DFT results

1. Sc17B36Te (space group R-3m): r²SCAN bulk elastic modulus 190 GPa
2. Mg2CdSe3 (space group Cc): HSE06 theoretical band gap 2.83 eV